Computed values

TPSS gives Y_Pd[0] in Y2PdAuAl4 (Amm2) (32-atom cell) a density of states within about 0.4 eV of the Fermi level of 0.418 states/eV per atom.

r2SCAN+rVV10 predicts that v_Pt[0] in TiCo2Pt (P4/mmm) (32-atom cell) has a density of states within about 0.4 eV of the Fermi level of 0.562 states/eV per atom, a spin polarisation near the Fermi level of -78.27 %, a net spin moment of the cell of 14.23 μB and a largest spin moment on one atom of 1.381 μB.

PBEsol predicts that the (10-11) surface of Hf3N2 (R-3c) (9.1 Å film) has a surface energy of 2.6 J/m2.

SevenNet-0 (machine-learned potential) predicts that v_O[0] (site 8 of 8) in LiLa3Ti4O12 (Cm) (40-atom cell, from the pure elements) has a formation energy of 5.8 eV.

LDA predicts that W_In in hexagonal InGaO3 (1 in 8) (remark: doubtful: the moment doesn't fit the electron count, so bands are partly filled on this k-mesh) has a net spin moment of the cell of 2.439 μB and a largest spin moment on one atom of 1.629 μB.

r2SCAN+D3(BJ)-ATM predicts that the (110) Rb2Cd2SSe2 surface (C2/m) (12.2 Å film) has a surface energy of 0.4 J/m2.

HSE06 predicts that Sb_Ge (8-fold site) in Pd25Ge9 (P-3) (1 in 9) has a density of states within about 0.4 eV of the Fermi level of 0.315 states/eV per atom.

PBEsol predicts that the (100) CaRhSb2 surface (P4/nmm) (6.5 Å film) (remark: doubtful) has a density of states within about 0.2 eV of the Fermi level of 0.756 states/eV per atom.

MS-B86bl gives Pd6Bi5AsSb2 (P1) (close pair) (remark: doubtful: it includes the strain energy of another functional's geometry) an interaction energy of the pair (negative for attraction) of -0.382 eV.

TPSS predicts that the (100) surface of BaSrZr2O6 (I-42m) (8.7 Å film) has a theoretical band gap of 3.8 eV.

HSE06 gives a thin film exposing the (010) face of Ti5In (about 12 Å thick, with Nb for the outermost Ti) a density of states within about 0.2 eV of the Fermi level of 1.021 states/eV per atom.

PBEsol predicts that MgCd2ZnSe4 (P3m1) (remark: without LO-TO splitting) has a highest zone-center phonon of 295 cm-1.